LaMgIn2 in Cmcm
functional: r²SCAN
ε″ (interband, 3 eV): 14
ε″ (interband, 5 eV): 5.6